First-principles data

## (101)-oriented alpha-cristobalite SiO2 with 4.9 Q3 Si-OH surface sites per nm², band of the torsion of OH bonded to Si (the higher in wavenumber of 2 such; one mode per cell) at the reacting site after the step Hf-O-H* + InMe3 → Hf-O-InMe2* + CH4 (earlier: HfCl4 binds at O-H and loses Cl as HCl, then H2O replaces the grafted group's Cl with OH, releasing HCl (three times)), in-plane cell area of 1.6 nm²
r2SCAN+rVV10 results
remark: not checked against measurements; the product may have lower forms
infrared intensity (per cell, field normal to the surface): 1.4 km/mol